DFT results

[rev-vdW-DF2] Zr3SSe2Te3, sheet (remark: doubtful): work function = 5.20 eV
[PBEsol] MgFeClBr3, sheet, +4% uniaxial strain in its plane, at right angles to a shortest lattice vector: work function = 5.24 eV
[PBE] BiBrInP, isolated sheet, constrained to the InBiPCl lattice (remark: doubtful): work function = 4.97 eV
[PBEsol] Te2W, isolated sheet: work function = 4.47 eV
[PBEsol] CuO, isolated sheet, constrained to the SnO lattice: work function = 4.69 eV
[PBEsol] ordered TiS1.5Se0.5, isolated sheet (remark: doubtful): work function = 5.56 eV
[PBEsol] GaSbTe3, isolated sheet: work function = 4.96 eV
[r2SCAN] HfSnSSe3, sheet: work function = 6.10 eV